DFT results

When interstitial H in a non-crystalline In-Ga-Zn mixed oxide (In:Ga:Zn = 1:1:4 by moles of metal) (156-atom sample no. 6) is calculated with DD-PBE0 + transition-state theory with r2SCAN prefactors (remark: a learned potential made the glass; the activation energy is too high, to judge by measurements), the log₁₀(D / cm² s⁻¹) in charge state +1 at 100 °C is -17.4, the log₁₀(D / cm² s⁻¹) in charge state +1 at 200 °C is -13.9, the log₁₀(D / cm² s⁻¹) in charge state +1 at 300 °C is -11.6 and the log₁₀(D / cm² s⁻¹) in charge state +1 at 400 °C is -10.0.

We ran r2SCAN on r2SCAN+rVV10 geometries on a C atom (bonded to 2 F and C, and to Si of the surface; one of 2 alike) of intact adsorbed hexafluorobutadiene on pristine CoSi2(111) terminated by a complete Si–Co–Si triple layer (coverage 0.91 per nm²) (remark: at best metastable, as a reacted form is lower) and found that its C Bader charge (ground state) is 0.71 e, its final-state partial charge on C from Bader analysis, including the charge of the core hole is 0.04 e and its Bader electrons gained by the adsorbate upon core-hole creation (overestimates the charge transfer) is 0.55.

We ran r2SCAN+rVV10 on the reaction [C7H17NO2Si]H* + Ru(EtCp)2 → [C7H17NO2Si]Ru(EtCp)* + EtCpH (Ru(EtCp)2 = bis(ethylcyclopentadienyl)ruthenium) at a full inhibitor layer of (3-aminopropyl)triethoxysilane (bound by APTES + H* → SiC7H18NO2* + C2H6O; 1.4 per nm²), less one molecule per cell, on non-crystalline SiO2 with 4.1 surface OH groups per square nanometer (1.45 nm² cell) (remark: not checked against measurements; one patch of a glass that a learned potential made; other bonds change too; the separated products may be too high; the slab has a lower form) and found that its reaction energy from the separated reactants to the separated products is 2.66 eV.

When a B-on-Zn substitution in wurtzite zinc monoxide in P6_3mc, no. 186 (defects of charge +1 at 1×10²⁰ cm⁻³, no scattering by free electrons or holes, mean over crystal directions) is calculated with r2SCAN + T-matrix and Boltzmann transport (remark: this method missed its lab check on dopants that give free carriers; the defect's scattering is probably a little low), the phonon thermal conductivity at 300 K with defect-induced force-constant changes but no mass difference is 37.3 W/m·K.

We ran scalar-relativistic ωB97M-V on a neutral Co atom interacting with a neutral Sb atom in vacuum (lowest electronic state found, relative to the separate atoms) (remark: not checked against measurements) and found that its pair interaction energy at an interatomic distance of 0.7 Å is 644.9 eV, its pair interaction energy at an interatomic distance of 0.8 Å is 396.7 eV, its pair interaction energy at an interatomic distance of 0.9 Å is 250.9 eV, its pair interaction energy at an interatomic distance of 1 Å is 160.1 eV, its pair interaction energy at an interatomic distance of 1.1 Å is 100.9 eV and its pair interaction energy at an interatomic distance of 1.2 Å is 63.82 eV.

We ran PBEsol on Sn-substituted rutile TiO2 (1 Sn_Ti per 8-f.u. cell) ((110) film clamped to the lattice of SnO2, space group Cm, the ideal rutile cell's axes a ≤ b, single domain at 0 K and fixed strain) (remark: the same calculation in r2SCAN+rVV10 missed its lab check; a very soft mode makes the permittivity uncertain normal to the film; the cell is polar, so this may be a frozen ferroelectric's response; undoped rutile TiO2 comes out much too soft) and found that its smallest principal value of the zero-frequency dielectric tensor is 42.9, its middle eigenvalue of ε_static is 89.5 and its largest eigenvalue of the static dielectric tensor is 169.

When tetragonal (P42/nmc) HfO2 with Gd on 6.25% of the cation sites and F on 3.12% of the anion sites (stress-free, one quasi-random Hf30Gd2O62F2 cell) is calculated with LDA (remark: the same calculation in r2SCAN+rVV10 missed its lab check; the tetragonal cell is distorted, and is tetragonal only on average), the average clamped static dielectric constant is 42.1, the smallest principal static relative permittivity, strain-clamped is 20.3, the intermediate principal static dielectric constant (strain-clamped) is 49.0 and the largest principal static εr at constant strain is 57.1.

We ran HSE06 ΔSCF on r2SCAN geometries on a Zn atom (with a share of the trapped electrons; neighbours O at 1.85, 1.89 and 2.04 Å; nearest metal Zn at 2.61 Å; 1.92 Å from the defect) at an O vacancy (charge 0; the missing O was bonded to 1 In and 3 Zn; nearest metals Zn at 1.7 Å, In at 1.9 Å, Zn at 1.9 Å, Zn at 2.2 Å and Zn at 3.0 Å) in amorphous indium zinc oxide with an atomic In:Zn ratio of 1:3 (remark: not checked against measurements; a learned potential made the glass; it may ionize in a larger cell) and found that its Zn 2p XPS binding energy shift vs. the mean over Zn atoms in the defect-free film is -0.23 eV.

We ran LDA on wurtzite AlN with Ca on 4.17% of the cation sites and Ta on 2.08% of the cation sites (stress-free, one quasi-random Al45Ca2TaN48 cell) and found that its longitudinal acoustic velocity along c (open circuit) is 10.08 km s⁻¹.

When the aqueous equilibrium [Ti(OH)4(H2O)2] + C3H7NO2 ⇌ [Ti(C3H6NO2)(OH)3(H2O)] + 2 H2O (ligand, in any protonation state: L-alaninate) is calculated with ωB97M-V/SMD//B3LYP-D4 with 12 explicit outer waters (remark: not checked against measurements, and ωB97M-V/SMD's mean absolute error on binding constants is 1.8 log units), the log_10 K (25 °C) is 5.6 and the standard reaction Gibbs energy at 25 °C is -32.2 kJ/mol.

When the gas-phase dissociative electron attachment e⁻ + HfCp2Br2 → HfCpBr2⁻ + Cp is calculated with ωB97M-V//ωB97X-D3(BJ) (remark: not checked against measurements; a ground state's spin is unsure), the reaction threshold energy from thermochemistry at 0 K is 3.20 eV.

We ran rev-vdW-DF2 on Zn substitutional at the Mo site of freestanding single-layer 2H-MoS2 (remark: such values missed their lab check) and found that its double acceptor level (−1/−2) above Ev is 2.00 eV, its double acceptor level (−1/−2) below Ec is -0.28 eV and its ε(-1/-2) − E_vac is -4.16 eV.

When an O vacancy holding one H in amorphous InGaZnO4 (cooled at 270 K/ps) (charge +1, with H bonded to Ga at 1.59 Å, In at 2.36 Å, and 2.55 Å from the nearest O) is calculated with r2SCAN (remark: a learned potential made the glass; this method's wavenumbers just missed their lab check), the frequency of the highest harmonic H mode is 1792 1/cm and the Bader net charge on hydrogen is -0.44 e.

When an Er-for-Si substitution (Er_Si) in 4H-SiC in P6_3mc, No. 186 (4H polytype, quasi-cubic (k) Si site, charge -1, no free-carrier scattering, 1e20 defects/cm³, 300 K, relaxation-time approximation) is calculated with HSE06 (partly with r2SCAN force constants) + T-matrix and Boltzmann transport (remark: the same calculation in r2SCAN missed its lab check on dopants that give free carriers; the defect's scattering is probably a little low; from a small supercell, whose images affect the defect strongly), the frequency below which phonons contribute 50% of κL is 5.9 THz and the Λph at 50% cumulative κph is 86 nm.

When a neutral P atom interacting with a neutral Pb atom in vacuum (lowest electronic state found, spin-unrestricted) is calculated with scalar-relativistic CCSD(T) (remark: unlike r2SCAN's), the number of excess majority-spin electrons at a distance of 0.5 Å is 1.

We ran PBEsol on Pca21-phase HfO2 with Zr on 75% of cation sites, the Zr dopants taking adjacent cation planes normal to the polar phase's c axis in succession (stress-free, Zr24Hf8O64 cell, uniform polarization reversal with oxygen crossing the cation planes, through Pbcm) (remark: not checked against measurements) and found that its polarisation switching barrier is 143.8 meV per formula unit, its energy of the polarization-reversed state with respect to the starting state, for a fixed dopant arrangement is 0.0 meV per formula unit and its Psp (half the switching charge along c) is 66.6 μC/cm².